DFT results

With harmonic transition-state theory on r2SCAN+rVV10//rev-vdW-DF2, we obtain for the elementary step SiI₂CH₃* + * → SiICH₃* + I* on Mo(110) (remark: the same calculation in rev-vdW-DF2 missed its lab check on barriers; the saddle is mainly another motion than the bond's breaking; a reactant or product has no intact minimum; further bonds break past the saddle) a decadic logarithm of the forward rate coefficient in s⁻¹ at 200 °C of 11.5, a decadic logarithm of the forward rate coefficient in s⁻¹ at 300 °C of 11.7 and a decadic logarithm of the forward rate coefficient in s⁻¹ at 400 °C of 11.8. Calculations on the reaction Si(CH3)2* → SiCH3* + CH3* on Ni(111) with harmonic transition-state theory on optB88-vdW//rev-vdW-DF2 (remark: the same calculation in rev-vdW-DF2 missed its lab check on barriers) yield a decadic logarithm of the forward rate coefficient in s⁻¹ at 200 °C of 6.7, a decadic logarithm of the forward rate coefficient in s⁻¹ at 300 °C of 7.7, a decadic logarithm of the forward rate coefficient in s⁻¹ at 400 °C of 8.4 and a log10 of the reverse rate constant in s⁻¹ at 300 °C, per site at unit coverages of 7.4. Calculations on the surface reaction AlH(CH₃)₂Cl* + NiCl* ⟶ Al(CH₃)₂Cl* + NiHCl* on the Al/Ni-terminated NiAl(110) slab with harmonic transition-state theory on rev-vdW-DF2 (remark: this method missed its lab check on barriers; only an estimate, as no saddle converged) yield a base-10 logarithm of the per-site forward rate constant in s⁻¹ at 200 °C and unit coverages of 11.9, a base-10 logarithm of the per-site forward rate constant in s⁻¹ at 300 °C and unit coverages of 12.0, a base-10 logarithm of the per-site forward rate constant in s⁻¹ at 400 °C and unit coverages of 12.0 and a log10 of the reverse rate constant in s⁻¹ at 300 °C, per site at unit coverages of 5.5. Calculations on the dissociation step *Al(CH₃)₂ → *Al(CH₃) + *CH₃ on the (10-11) facet of Ru with harmonic transition-state theory on rev-vdW-DF2 (remark: this method missed its lab check on barriers) yield a decadic logarithm of the forward rate coefficient in s⁻¹ at 200 °C of 12.4, a decadic logarithm of the forward rate coefficient in s⁻¹ at 300 °C of 12.5, a decadic logarithm of the forward rate coefficient in s⁻¹ at 400 °C of 12.5 and a log10 of the reverse rate constant in s⁻¹ at 300 °C, per site at unit coverages of 4.5. Calculations on the reaction Al(C2H5)Cl* → Al(C2H5)* + Cl* on Al/Rh-terminated RhAl(110) with harmonic transition-state theory on RPBE//rev-vdW-DF2 yield a decadic logarithm of the forward rate coefficient in s⁻¹ at 200 °C of 11.5, a decadic logarithm of the forward rate coefficient in s⁻¹ at 300 °C of 11.8, a decadic logarithm of the forward rate coefficient in s⁻¹ at 400 °C of 11.9 and a log10 of the reverse rate constant in s⁻¹ at 300 °C, per site at unit coverages of 11.9. Calculations on the elementary step CH₂CH(CH₂)O* + * → CH₂CH(CH)O* + H* on Ir(111) with harmonic transition-state theory on r2SCAN+rVV10//rev-vdW-DF2 (remark: the same calculation in rev-vdW-DF2 missed its lab check on barriers) yield a decadic logarithm of the forward rate coefficient in s⁻¹ at 200 °C of 5.9, a decadic logarithm of the forward rate coefficient in s⁻¹ at 300 °C of 7.1, a decadic logarithm of the forward rate coefficient in s⁻¹ at 400 °C of 8.0 and a log10 of the reverse rate constant in s⁻¹ at 300 °C, per site at unit coverages of 9.2. With harmonic transition-state theory on RPBE//rev-vdW-DF2, we obtain for *Si₃H₈ → *SiH₃SiH₂ + *SiH₃ on the Si-terminated (111) facet of CoSi₂ (remark: an adsorbed state has a lower form, perhaps behind a barrier; the reactant is unbound in this method, so this means little) a decadic logarithm of the forward rate coefficient in s⁻¹ at 200 °C of 1.8, a decadic logarithm of the forward rate coefficient in s⁻¹ at 300 °C of 3.5 and a decadic logarithm of the forward rate coefficient in s⁻¹ at 400 °C of 4.8. Calculations on the elementary step RhCl₂* + * → RhCl* + Cl* on Rh(111) with harmonic transition-state theory on optB88-vdW//rev-vdW-DF2 (remark: the same calculation in rev-vdW-DF2 missed its lab check on barriers) yield a decadic logarithm of the forward rate coefficient in s⁻¹ at 200 °C of 9.3, a decadic logarithm of the forward rate coefficient in s⁻¹ at 300 °C of 9.9, a decadic logarithm of the forward rate coefficient in s⁻¹ at 400 °C of 10.3 and a log10 of the reverse rate constant in s⁻¹ at 300 °C, per site at unit coverages of 11.6. With harmonic transition-state theory on RPBE//rev-vdW-DF2, we obtain for splitting of CNC(CH₂)NC* into CH₂CNC* + CN* on the mixed cobalt/silicon-terminated CoSi(100) surface a decadic logarithm of the forward rate coefficient in s⁻¹ at 200 °C of -2.9, a decadic logarithm of the forward rate coefficient in s⁻¹ at 300 °C of -0.2, a decadic logarithm of the forward rate coefficient in s⁻¹ at 400 °C of 1.6 and a log10 of the reverse rate constant in s⁻¹ at 300 °C, per site at unit coverages of 2.3. With harmonic transition-state theory on r2SCAN+rVV10//rev-vdW-DF2, we obtain for the reaction C2H2* → 2 CH* on Si-terminated C54-TiSi2(111) (remark: the same calculation in rev-vdW-DF2 missed its lab check on barriers) a decadic logarithm of the forward rate coefficient in s⁻¹ at 200 °C of 0.2, a decadic logarithm of the forward rate coefficient in s⁻¹ at 300 °C of 2.5, a decadic logarithm of the forward rate coefficient in s⁻¹ at 400 °C of 4.1, a log10 of the reverse rate constant in s⁻¹ at 300 °C, per site at unit coverages of 3.0 and a log10 of the reactive sticking coefficient at 300 °C of 0.0. With harmonic transition-state theory on RPBE//rev-vdW-DF2, we obtain for the reaction CH3C(CH3)NC(CH3)NC(CH2)CH2* → CH3C(CH2)NC(CH3)NC(CH2)CH2* + H* on Cu(111) a decadic logarithm of the forward rate coefficient in s⁻¹ at 200 °C of 2.7, a decadic logarithm of the forward rate coefficient in s⁻¹ at 300 °C of 4.3, a decadic logarithm of the forward rate coefficient in s⁻¹ at 400 °C of 5.5 and a log10 of the reverse rate constant in s⁻¹ at 300 °C, per site at unit coverages of 9.4. Calculations on the reaction SiCl2* → SiCl* + Cl* on Si-terminated tetragonal MoSi2(112) with harmonic transition-state theory on rev-vdW-DF2 (remark: this method missed its lab check on barriers) yield a decadic logarithm of the forward rate coefficient in s⁻¹ at 200 °C of 9.4, a decadic logarithm of the forward rate coefficient in s⁻¹ at 300 °C of 10.0, a decadic logarithm of the forward rate coefficient in s⁻¹ at 400 °C of 10.4 and a log10 of the reactive sticking coefficient at 300 °C of 0.0. With harmonic transition-state theory on rev-vdW-DF2, we obtain for the loss of one H atom from adsorbed IrH(CO)₃ to the Al/Ir-terminated IrAl(110) surface, leaving Ir(CO)₃* and H* (remark: this method missed its lab check on barriers) a decadic logarithm of the forward rate coefficient in s⁻¹ at 200 °C of 12.7, a decadic logarithm of the forward rate coefficient in s⁻¹ at 300 °C of 12.8, a decadic logarithm of the forward rate coefficient in s⁻¹ at 400 °C of 12.9 and a log10 of the reverse rate constant in s⁻¹ at 300 °C, per site at unit coverages of 7.6. With harmonic transition-state theory on RPBE//rev-vdW-DF2, we obtain for *SiBr₄ → *SiBr₃ + *Br on Mo₃Si(110) (Si-terminated) (remark: DFT didn't follow the whole path; the reactant is unbound in this method, so this means little) a decadic logarithm of the forward rate coefficient in s⁻¹ at 200 °C of 10.5, a decadic logarithm of the forward rate coefficient in s⁻¹ at 300 °C of 10.9 and a decadic logarithm of the forward rate coefficient in s⁻¹ at 400 °C of 11.1. With harmonic transition-state theory on r2SCAN+rVV10//rev-vdW-DF2, we obtain for the reaction CoO(Cp)* → Co(Cp)* + O* on Co(0001) (remark: the same calculation in rev-vdW-DF2 missed its lab check on barriers; the barrier may be too low, as DFT didn't follow the whole path; the barrier may be far too high, as the path may not begin at the reactant's lowest pose) a decadic logarithm of the forward rate coefficient in s⁻¹ at 200 °C of 5.1, a decadic logarithm of the forward rate coefficient in s⁻¹ at 300 °C of 6.4, a decadic logarithm of the forward rate coefficient in s⁻¹ at 400 °C of 7.3 and a log10 of the reverse rate constant in s⁻¹ at 300 °C, per site at unit coverages of 6.5. Calculations on the reaction Al(EtCp)(CH3)2* → Al(CH3)2* + (EtCp)* on Al-terminated RuAl(100) with harmonic transition-state theory on optB88-vdW//rev-vdW-DF2 (remark: the same calculation in rev-vdW-DF2 missed its lab check on barriers) yield a decadic logarithm of the forward rate coefficient in s⁻¹ at 200 °C of 7.9, a decadic logarithm of the forward rate coefficient in s⁻¹ at 300 °C of 8.7, a decadic logarithm of the forward rate coefficient in s⁻¹ at 400 °C of 9.2, a log10 of the reverse rate constant in s⁻¹ at 300 °C, per site at unit coverages of 9.3 and a log10 of the reactive sticking coefficient at 300 °C of 0.0. Calculations on the reaction Cu(C2H4)* → Cu* + C2H4* on Al-terminated θ-CuAl2(001) with harmonic transition-state theory on optB88-vdW//rev-vdW-DF2 (remark: the same calculation in rev-vdW-DF2 missed its lab check on barriers) yield a decadic logarithm of the forward rate coefficient in s⁻¹ at 200 °C of 10.9, a decadic logarithm of the forward rate coefficient in s⁻¹ at 300 °C of 11.0 and a decadic logarithm of the forward rate coefficient in s⁻¹ at 400 °C of 11.1. With harmonic transition-state theory on rev-vdW-DF2, we obtain for the reaction cyclo[CH2CH2CHCHCH]* → CpH* + H* on Si-terminated MnP-type RhSi(011) (axes b < a < c) (remark: this method missed its lab check on barriers) a decadic logarithm of the forward rate coefficient in s⁻¹ at 200 °C of 5.7, a decadic logarithm of the forward rate coefficient in s⁻¹ at 300 °C of 7.1, a decadic logarithm of the forward rate coefficient in s⁻¹ at 400 °C of 8.1 and a log10 of the reverse rate constant in s⁻¹ at 300 °C, per site at unit coverages of 5.7. Calculations on the reaction ring-C6* → chain-C6* on Ni-terminated δ-Ni2Si(100) (axes b < a < c) (chain-C6: a chain of bare carbon atoms, ring-C6: a ring of bare carbon atoms) with harmonic transition-state theory on rev-vdW-DF2 (remark: this method missed its lab check on barriers) yield a decadic logarithm of the forward rate coefficient in s⁻¹ at 200 °C of 10.0, a decadic logarithm of the forward rate coefficient in s⁻¹ at 300 °C of 10.5, a decadic logarithm of the forward rate coefficient in s⁻¹ at 400 °C of 11.0 and a common logarithm of the rate constant of the back reaction in s⁻¹ at 300 °C of -4.3.